Computed values

HSE06 hybrid DFT run on (0001) PtSn6Sr2 surface in P-3m1, 12.0 Å thick finished: calculated band gap = 0.00 eV
SG4 run on (11-20) HgMg2Te4Zn surface in P3m1, 9.0 Å thick finished: calculated band gap = 1.69 eV
HSE06 hybrid DFT run on CsICl6 in R-3m, (11-20) surface, 10.0 Å film finished: calculated band gap = 3.10 eV
DFT (PBEsol) run on (0001) In4Rh3 surface in R-3m, 21.7 Å thick finished: calculated band gap = 0.00 eV
DFT (PBEsol) run on (100) AuRb3Sn4 surface in Pmmn, 10.6 Å thick (remark: doubtful: the gap is so narrow that the bands may be crossed or inverted) finished: calculated band gap = 0.08 eV
DFT (PBEsol) run on TaW5 in C2/m, (100) surface, 14.3 Å film finished: calculated band gap = 0.00 eV
HSE06 hybrid DFT run on Mn2Ge in P63/mmc, (10-10) surface, 7.1 Å film finished: calculated band gap = 0.00 eV
HSE06+D3 run on I2O2Sr2Zn in I4/mmm finished: calculated band gap = 3.01 eV
DFT-LDA run on BiC2GaSc4 in P-6m2 finished: calculated band gap = 0.00 eV
AM05 run on InZr2 in Cmcm finished: calculated band gap = 0.00 eV
HISS run on (010) BrHK2O surface in P21/m, 4.2 Å thick finished: calculated band gap = 5.43 eV
HSE06 hybrid DFT run on (110) AlCuIrTi surface in F-43m, 4.3 Å thick finished: calculated band gap = 0.00 eV
DFT (PBEsol) run on (001) MgNiSc surface in Cmcm, 7.5 Å thick finished: calculated band gap = 0.00 eV
HSE06 hybrid DFT run on BrCrSe in Pmmn, 2D sheet, 1L nanosheet finished: calculated band gap = 1.16 eV
GAM run on FeHf4Zn in P4/mmm finished: calculated band gap = 0.00 eV
DFT (PBEsol) run on (010) Ge2Pd2Pt surface in Cmc21, 20.4 Å thick finished: calculated band gap = 0.00 eV
PBEsol+D3(BJ) run on (110) BaS4Sr3 surface in P4/mmm, 6.1 Å thick finished: calculated band gap = 2.51 eV
HSE12s run on PdNiIn3 in P-3m1, (11-20) surface, 4.4 Å film finished: calculated band gap = 0.00 eV
DFT-LDA run on (110) BaSrTe2 surface in P4/mmm, 13.6 Å thick finished: calculated band gap = 1.64 eV
DFT-LDA run on AlAs2Zr6, film with its surfaces parallel to the (10-10) planes, about 13 Å thick, orientation given in the ordered crystal's axes, with hafnium in place of the outermost zirconium finished: calculated band gap = 0.00 eV
HSE06 hybrid DFT run on (111) BCa2Rh6 surface in Fm-3m, 9.3 Å thick finished: calculated band gap = 0.00 eV
HSE06 hybrid DFT run on Ge2MoO6 in C2/c finished: calculated band gap = 1.72 eV
DFT (PBEsol) run on AsBiK4Rb2 in Amm2 finished: calculated band gap = 0.00 eV
PBEsol+DMFT run on CuFeSb, film with its surfaces parallel to the (100) planes, ≈8-Å-thick layer finished: calculated band gap = 0.00 eV
HSE12s run on (10-10) GaMn3 surface in P63/mmc, 8.8 Å thick (remark: not the ground state) finished: calculated band gap = 0.00 eV; vs measured: bulk GaMn3 (tetragonal DO22, I4/mmm): band gap 0 eV (a metal, no gap)
DFT-LDA run on AlCr2V3 in P4/mmm finished: calculated band gap = 0.00 eV
HSE06 hybrid DFT run on Ga4PdSr in Cmcm finished: calculated band gap = 0.00 eV
DFT (PBEsol) run on YCo2Ge2 in P4/nmm, (100) surface, 8.0 Å film finished: calculated band gap = 0.00 eV
HSE06 hybrid DFT run on (110) AgSbSn surface in F-43m, 11.9 Å thick finished: calculated band gap = 0.00 eV
DFT (PBEsol) run on (110) Ag4CoSc5 surface in P4/mmm, 9.2 Å thick finished: calculated band gap = 0.00 eV
DFT-LDA run on Hg2SeTe3Zn2 in Cm finished: calculated band gap = 0.00 eV
PBEsol+D3(BJ) run on Cd3Hg2SeTe4 in R3m finished: calculated band gap = 0.00 eV